{"formula": "polar orthorhombic (Pca21) Hf0.25Zr0.75O2 with Gd on 12.5% of the cation sites and compensating vacancies on 3.12% of the O sites", "case": "stress-free, one quasi-random Zr21Hf7Gd4O62 cell, single domain, axis 1 the long one and 3 along the polarization as counted from fluorite", "xc": "r2SCAN+rVV10", "remark": "the polar phase is strongly distorted; a more distorted form of the stress-free polar phase is lower; linear only in small strains; functionals disagree widely", "clamped-ion piezoelectric constant e33 [C/m²]": 0.41, "internal-strain part of the piezoelectric constant e33 [C/m²]": -1.55}
{"formula": "wurtzite GaN with Er on 16.7% of the cation sites", "case": "stress-free, one quasi-random Ga40Er8N48 cell, single domain", "xc": "r2SCAN+rVV10", "clamped-ion piezoelectric constant e33 [C/m²]": -0.86, "internal-strain part of the piezoelectric constant e33 [C/m²]": 2.16, "clamped-ion elastic constant C33 [GPa]": 395}